Calculated properties

When Nb$_{5}$CN$_{4}$ in R$\bar{3}$m (at a pressure of 10 GPa) is calculated with SevenNet-0 (machine-learned potential), the volume is 10.8 Å³ per atom.

We ran DFT (r2SCAN) on Sn$_{4}$ReNb$_{3}$W$_{4}$ in Amm2 and found that its volume is 19.4 Å³ per atom.